DFT results

Compound & System & Functional & Remark & ¹⁴N nuclear quadrupole coupling constant [MHz] & Site spin magnetisation (Voronoi-cell integration) [electrons] \\
\hline
AlN & complex formed by a Ge-on-Al substitution and a Ge-on-Al substitution, charge +1, spin 1/2, about Cs symmetry, nucleus: N with 3 Al at 1.90 to 1.91 Å and 1 Ge at 1.94 Å, 1.94 Å from the atom with the most spin, mean of 2 alike & r2SCAN on HSE06 geometries & this charge is never the stable one & 1.71 & 0.066 \\